DFT results

Fe3PtPdNi (Amm2, orthorhombic), (010) face, 7.4 Å film / MACE-MPA-0 (machine-learned potential) / surface energy per unit area 1.98 J m⁻²
IrCuAl2 (P6_3mc, hexagonal), (10-10) face, 3.6 Å film / revPBE (remark: doubtful: it includes the strain energy of another functional's geometry) / surface energy per unit area 2.12 J m⁻²
CrAs (Pnma), (010) surface, 3.6 Å film / PBE / surface energy per unit area 0.73 J m⁻²
CoPtPdNi (P4mm, tetragonal), (110) face, 3.8 Å film / PBE (remark: doubtful: it includes the strain energy of another functional's geometry) / surface energy per unit area 2.13 J m⁻²
titanium dioxide(B), (100) face, 11.6 Å film / PBEsol (remark: doubtful: a label or description may not fit the structure that was computed) / surface energy per unit area 1.55 J m⁻² [measured: TiO2 (rutile, P42/mnm): mean surface energy = 2.2 J/m² (surface enthalpy)]
Ti3AlN4 (P3m1, trigonal), (11-20) face, 8.0 Å film / r2SCAN (remark: doubtful: the cell isn't fully relaxed) / surface energy per unit area 1.64 J m⁻²
L12 Pt3Zn (Pm-3m, cubic), (111) face, 4.5 Å film / PW91 (remark: doubtful: it includes the strain energy of another functional's geometry) / surface energy per unit area 1.36 J m⁻²
orthorhombic PtSi (Pnma), (100) surface, 11.3 Å film / LDA (remark: doubtful: it includes the strain energy of another functional's geometry) / surface energy per unit area 1.87 J m⁻²